formula; case; functional; remark; ²⁷Al isotropic hyperfine coupling constant [MHz]; axial part b of the aluminum-27 hyperfine interaction (A∥ = A_iso + 2b) [MHz]
α-Al₂O₃; Ge_Al-Cl_O, charge +1, spin 1/2, about C1 symmetry, nucleus: Al with 5 O at 1.77 to 2.02 Å and 1 Cl at 2.12 Å, 4.07 Å from the atom with the most spin; DD-PBE0 on HSE06 geometries; "this charge is never the stable one; the isotropic part lacks core polarization"; 5.23; 0.59
2H-AlN; Tc_Al, charge -1, spin 5/2, about C3v symmetry, nucleus: Al with 4 N at 1.89 Å, 5.05 Å from the atom with the most spin; r2SCAN on HSE06 geometries; the isotropic part lacks core polarization; 3.50; 0.35